hydroxylated α-cristobalite SiO₂(101) (single silanols, 4.9 OH/nm²), surface O atom (bonded to H and Si, and to Hf of the adsorbate; level with the adsorbate-free surface's top heavy atom) beside the adsorbed product of the step O-H* + Hf(OEt)4 → O-Hf(OEt)3* + EtOH, areal coverage of 0.61 per square nanometer; r²SCAN on r²SCAN+rVV10 geometries (remark: the product may have lower forms); atoms-in-molecules (AIM) charge on O in the ground state: -1.47 e; Q_Bader of O (final state, incl. core-hole charge): -0.89 e